Calculated properties

Si [Fd-3m, no. 227], ordered alloy formed by replacing 1 out of every 16 Si atoms with Se, neutral Si15Se supercell, space group F-43m, uniaxial tension along [111], all other stress components relaxed | HSE06 on r²SCAN geometries (remark: the structure may change to another form before the highest stress; on a coarse k-mesh that may miss the band edges) | bandgap between the highest occupied and lowest unoccupied states at the maximum of the r2SCAN stress–strain curve (zero if the guest species contributes free carriers): 0.00 eV